Within ωB97M-V/SMD//B3LYP-D4, Sn(CH₃)₂(OH)-OSn(OH)₂CH₃ in water (initial state, bond at the dash not yet attacked) is found to have a Sn-O WBO (bond to leaving group) of 0.64, a q_IAO(central Sn) of 1.76 e, a partial charge on the leaving oxygen from intrinsic atomic orbital analysis of -1.06 e, a highest occupied MO energy of -9.970 eV and an energy of the lowest unoccupied molecular orbital (which may be diffuse) of 0.330 eV.